Simulation summary

Within DFT (r2SCAN), chromium impurity at the (10-11)[1-210] symmetric tilt boundary in hexagonal close-packed ruthenium (site of lowest segregation energy, one solute atom per 0.66 nm²) is found to have a shortest Cr-Ru distance from the solute of 2.47 Å, a Bader charge of the Cr solute of 0.83 e, a Hirshfeld magnetic moment of the Cr solute of 1.45 μB and a Voronoi volume of the Cr solute of 12.7 Å³.